DFT results

crystal  symmetry  case  theory  remark  substitution energy [eV]
LaAu2ZnGa  I-4m2  Ag substituting for Au, 1 in 10  HSE  doubtful: it includes the strain energy of another functional's geometry  0.87
SnHg3Se4  I-42m  Al atom occupying a Sn lattice site, 1-in-4 replacement  BEEF-vdW  -  -0.92
L12 ZrRh3  Pm-3m  Hf atom occupying a Zr lattice site, 1-in-8 replacement  PET-MAD-S 1.6 (machine-learned potential)  -  -0.12
D022 tantalum trialuminide  -  Pd atom occupying a Ta lattice site, 1-in-9 replacement  OFR2  doubtful: it includes the strain energy of another functional's geometry  0.36
B5N3As2  Cm  Sb atom occupying an As lattice site (site 1 of 2), 1-in-6 replacement  r2SCAN+D3(BJ)+SOC  doubtful: it includes the strain energy of another functional's geometry  3.28
Ba3SiO  Pnma  N substituting for O, 1 in 8  r²SCAN  -  4.37
LiLa2AuO2Te2  P-4m2  S atom occupying an O lattice site (site 2 of 2), 1-in-8 replacement  r2SCAN+D3(BJ)  -  3.66
MAX-phase niobium gallium carbide  -  Ge atom occupying a Ga lattice site, 1-in-8 replacement  MACE-MPA-0 (machine-learned potential)  -  0.07
TiNb2C2  C2/c  P atom occupying a C lattice site, 1-in-12 replacement  HSE  doubtful: it includes the strain energy of another functional's geometry  1.23
Cd3S2Te  Fdd2  Se substituting for S (site 3 of 3), 1 in 8  PET-MAD-S 1.6 (machine-learned potential)  -  0.10
LaIrSbO6  P312  N substituting for O, 1 in 18  GGA-PBEsol  -  3.20
SrCuBi  P-6m2  Te substituting for Bi, 1 in 8  optB88-vdW  doubtful: it includes the strain energy of another functional's geometry  -0.78
Sc5Sb3S  P-31m  Cl atom occupying a S lattice site, 1-in-6 replacement  PET-OMat-S (machine-learned potential)  -  0.81
Ta2MoSi2C5  P3m1  B atom occupying a Si lattice site (site 1 of 2), 1-in-8 replacement  r2SCAN-L  doubtful: it includes the strain energy of another functional's geometry  1.77
MgGeAs2  I-42d  Si substituting for Ge, 1 in 8  vdW-DF  doubtful: it includes the strain energy of another functional's geometry  -0.17
orthorhombic zinc silicon nitride  -  S atom occupying a N lattice site (site 2 of 2), 1-in-16 replacement  HSE  doubtful: it includes the strain energy of another functional's geometry  4.13
SnGe2Te3  Cm  Li substituting for Ge (site 4 of 4), 1 in 12  r²SCAN  -  -1.69
cadmium cyanamide  R-3m  Be atom occupying a Cd lattice site, 1-in-13 replacement  GGA-PBEsol  -  -1.16
Sb2Se2Te  R3m  Ir atom occupying a Sb lattice site (next to 6 Se), 1-in-14 replacement  optB86b-vdW  doubtful: it includes the strain energy of another functional's geometry  0.79
Hf2TaS4Se2  P-3m1  Bi atom occupying a S lattice site (site 2 of 2), 1-in-16 replacement  optPBE-vdW  doubtful: it includes the strain energy of another functional's geometry  3.41
cadmium silicon phosphide chalcopyrite  -  vanadium atom occupying a Cd lattice site, 1-in-10 replacement  r²SCAN  -  0.50
Ag2SnSbTe4  P2/m  Bi atom occupying a Sb lattice site, 1-in-4 replacement  SevenNet-0 (machine-learned potential)  -  -0.34
chalcopyrite cadmium silicon arsenide  -  Zr atom occupying a Cd lattice site, 1-in-8 replacement  GGA-PBEsol  -  0.76
Ca2TiIr3  P63/mmc  Ta substituting for Ti, 1 in 6  HSE  doubtful: it includes the strain energy of another functional's geometry  0.20